Simulation summary

Q: What does r2SCAN+rVV10 give for Mo(C6H6)2 adsorbed on a full inhibitor layer of acetylacetone (enol) (bound by Hacac → C5H7O2* + ½ H2; 3.3 per nm²) on clean (110) surface of molybdenum (lateral cell area: 1.54 nm²)?
A: The shortest H(molecule)–H(inhibitor) distance is 2.11 Å, the vertical position of the precursor's Mo atom relative to the topmost non-hydrogen atom of the unperturbed layer, positive above is 3.5 Å and the Q$_{Bader}$(adsorbate) is 0.06 e.